Calculated properties

When CaAu2F8 (I422) is calculated with r2SCAN, the NLO coefficient d_powder is 0.00 pm/V and the max. d_SHG (all polarizations parallel) is 0.00 pm/V.
We ran r2SCAN on MgTiSiO5 (Cc, monoclinic) and found that its NLO coefficient d_powder is 5.92 pm/V, its max. d_SHG (all polarizations parallel) is 13.2 pm/V and its nonlinear optical Miller delta δM is 0.244 pm/V.
When AgBi2SbS6 (R3, rhombohedral) is calculated with r2SCAN, the NLO coefficient d_powder is 37.5 pm/V, the max. d_SHG (all polarizations parallel) is 53.6 pm/V and the nonlinear optical Miller delta δM is 0.038 pm/V.
When HgZnS2 (Cm) is calculated with r2SCAN, the NLO coefficient d_powder is 34.8 pm/V, the max. d_SHG (all polarizations parallel) is 55.7 pm/V and the nonlinear optical Miller delta δM is 0.154 pm/V.